Calculated properties

Calculations on SrCaAg2 [P4/mmm, #123] with MS-B86bl yield a volume per atom of 29 Å^3/atom.